DFT results

La2ZnSi (space group Amm2) was studied in hybrid DFT (HSE06), where its DOS near E_F (about ±0.2 eV) equals 0.649 states/eV per atom and its avg. Fermi velocity v_F equals 2.580 10⁵ m/s.
Y4RuZn3 (space group No. 123) was studied in DFT (r2SCAN), where its DOS near E_F (about ±0.2 eV) equals 0.736 states/eV per atom.
Within DFT (LDA), V2Rh3 (space group No. 71) (pressurized to 12 GPa) is found to have a DOS near E_F (about ±0.2 eV) of 1.039 states/eV per atom.
TiRuNiAl (space group No. 99) was studied in TPSS, where its DOS near E_F (about ±0.2 eV) equals 0.364 states/eV per atom and its avg. Fermi velocity v_F equals 3.773 10⁵ m/s.
ScPdSn (space group No. 216) (at the lattice parameters of ScNiSn) was studied in r²SCAN+rVV10, where its DOS near E_F (about ±0.2 eV) equals 0.811 states/eV per atom, its avg. Fermi velocity v_F equals 3.835 10⁵ m/s, its Drude plasma energy ħω_p averaged over directions equals 4.625 eV and its orientation-averaged ρλ product equals 10.72 10⁻¹⁶ Ω m².
Within DFT (LDA), NiAs-type ScTe is found to have a DOS near E_F (about ±0.2 eV) of 0.779 states/eV per atom.
PuCl3 (space group No. 176) ((0001) in-plane biaxial strain of +1.5%) was studied in SOGGA (remark: doubtful), where its DOS near E_F (about ±0.2 eV) equals 2.262 states/eV per atom and its spin polarization near E_F equals 100 %.
Within r²SCAN+D3(BJ), HfTaSe2Te2 (space group No. 10) is found to have a DOS near E_F (about ±0.2 eV) of 0.439 states/eV per atom.
NbTi3Si4 (space group No. 25) was studied in DFT (LDA), where its DOS near E_F (about ±0.2 eV) equals 0.518 states/eV per atom.
Within vdW-DF3-opt1, ordered MoTa0.5Nb0.5C2 (space group No. 25) is found to have a DOS near E_F (about ±0.2 eV) of 0.453 states/eV per atom.
Within LAK, LaYSiSe (space group No. 160) is found to have a DOS near E_F (about ±0.2 eV) of 0.156 states/eV per atom and an avg. Fermi velocity v_F of 3.749 10⁵ m/s.
LiRh2In (space group Fm-3m) was studied in DFT-PBEsol, where its DOS near E_F (about ±0.2 eV) equals 0.852 states/eV per atom and its avg. Fermi velocity v_F equals 4.493 10⁵ m/s.
alpha-TiAu was studied in LAK, where its DOS near E_F (about ±0.2 eV) equals 0.480 states/eV per atom and its avg. Fermi velocity v_F equals 4.350 10⁵ m/s.
CaIr2Ge2 (space group No. 139) was studied in DFT (r2SCAN), where its DOS near E_F (about ±0.2 eV) equals 0.255 states/eV per atom.
hexagonal Sb2Te (under uniaxial strain of +1.6% in the [1-100] direction) was studied in r²SCAN+D3(BJ), where its DOS near E_F (about ±0.2 eV) equals 0.069 states/eV per atom, its strain energy equals 1.300 meV per atom and its uniaxial stress (tension positive) equals 0.846 GPa.
Zr2InAs (space group R3m) was studied in mBEEF, where its DOS near E_F (about ±0.2 eV) equals 0.499 states/eV per atom and its avg. Fermi velocity v_F equals 3.900 10⁵ m/s.